Calculated properties

crystal & symmetry & theory & remark & result \\
\hline
Cr$_{5}$Ge & #164 & r²SCAN & - & maximum local moment m$_{max}$ 3.04 μB; saturation magnetization 0.00 T; absolute value of the spin polarization at E$_{F}$ 0.00 %; magnetic energy difference ΔE = E$_{other}$ − E$_{FM}$ (lowest-energy other order) -237 meV per magnetic atom \\
orthorhombic CrTiF8 & Cmm2, no. 35 & r2SCAN+U+rVV10 & the magnetic order is undecided & maximum local moment m$_{max}$ 1.55 μB; saturation magnetization 0.20 T; magnetic energy difference ΔE = E$_{other}$ − E$_{FM}$ (lowest-energy other order) 0.0 meV per magnetic atom \\
BaNi$_{2}$TiO$_{6}$ & #1 & r2SCAN+U & the magnetic order is undecided & maximum local moment m$_{max}$ 1.70 μB; saturation magnetization 0.00 T \\
Ni$_{3}$Fe$_{6}$TeO$_{15}$ & #161 & r2SCAN+U & - & maximum local moment m$_{max}$ 3.91 μB; saturation magnetization 0.00 T; magnetic energy difference ΔE = E$_{other}$ − E$_{FM}$ (lowest-energy other order) -172 meV per magnetic atom \\
Mg$_{2}$MnWN$_{4}$ & #31 & HSE06 & - & maximum local moment m$_{max}$ 4.03 μB; saturation magnetization 0.00 T; magnetic energy difference ΔE = E$_{other}$ − E$_{FM}$ (lowest-energy other order) -33 meV per magnetic atom \\
MnAuGe & F-43m & r²SCAN & - & maximum local moment m$_{max}$ 4.15 μB; saturation magnetization 0.85 T; absolute value of the spin polarization at E$_{F}$ 35 %; magnetic energy difference ΔE = E$_{other}$ − E$_{FM}$ (lowest-energy other order) 125 meV per magnetic atom \\
Zn$_{2}$NiO$_{3}$ & #164 & r2SCAN+U & - & maximum local moment m$_{max}$ 1.69 μB; saturation magnetization 0.00 T; magnetic energy difference ΔE = E$_{other}$ − E$_{FM}$ (lowest-energy other order) -1 meV per magnetic atom \\
szomolnokite (FeSO$_{4}$·H$_{2}$O) & #15 & r2SCAN+U & - & maximum local moment m$_{max}$ 3.47 μB; saturation magnetization 0.00 T; magnetic energy difference ΔE = E$_{other}$ − E$_{FM}$ (lowest-energy other order) -8 meV per magnetic atom \\
Ni$_{2}$Pd$_{2}$Pt & #139 & r²SCAN & - & maximum local moment m$_{max}$ 1.03 μB; saturation magnetization 0.51 T; absolute value of the spin polarization at E$_{F}$ 68 %; magnetic energy difference ΔE = E$_{other}$ − E$_{FM}$ (lowest-energy other order) 11 meV per magnetic atom \\
MgVN2 & P21/c & r2SCAN+rVV10 & the magnetic order is undecided & maximum local moment m$_{max}$ 0.78 μB; saturation magnetization 0.24 T; absolute value of the spin polarization at E$_{F}$ 100 %; magnetic energy difference ΔE = E$_{other}$ − E$_{FM}$ (lowest-energy other order) 3.4 meV per magnetic atom \\
Gd$_{2}$IrO$_{5}$ & #12 & r²SCAN & the magnetic order is undecided & maximum local moment m$_{max}$ 6.86 μB; saturation magnetization 0.00 T; absolute value of the spin polarization at E$_{F}$ 0.00 %; magnetic energy difference ΔE = E$_{other}$ − E$_{FM}$ (lowest-energy other order) -5 meV per magnetic atom \\
Co$_{2}$Rh & #62 & r²SCAN & - & maximum local moment m$_{max}$ 2.08 μB; saturation magnetization 1.53 T; absolute value of the spin polarization at E$_{F}$ 71 %; magnetic energy difference ΔE = E$_{other}$ − E$_{FM}$ (lowest-energy other order) 155 meV per magnetic atom \\
AuRuF7 & P212121 & r2SCAN+rVV10 & - & maximum local moment m$_{max}$ 1.52 μB; saturation magnetization 0.00 T; magnetic energy difference ΔE = E$_{other}$ − E$_{FM}$ (lowest-energy other order) -30 meV per magnetic atom \\
Bi$_{2}$MnO$_{6}$ & #149 & r²SCAN & - & maximum local moment m$_{max}$ 2.48 μB; saturation magnetization 0.00 T; magnetic energy difference ΔE = E$_{other}$ − E$_{FM}$ (lowest-energy other order) -16 meV per magnetic atom \\
Y$_{6}$CrGe & #81 & r²SCAN & - & maximum local moment m$_{max}$ 4.09 μB; saturation magnetization 0.00 T; absolute value of the spin polarization at E$_{F}$ 0.00 %; magnetic energy difference ΔE = E$_{other}$ − E$_{FM}$ (lowest-energy other order) -44 meV per magnetic atom \\
La$_{2}$TiAu$_{4}$O$_{2}$ & #123 & r²SCAN & the magnetic order is undecided & maximum local moment m$_{max}$ 0.63 μB; saturation magnetization 0.00 T; absolute value of the spin polarization at E$_{F}$ 0.00 %; magnetic energy difference ΔE = E$_{other}$ − E$_{FM}$ (lowest-energy other order) -3 meV per magnetic atom \\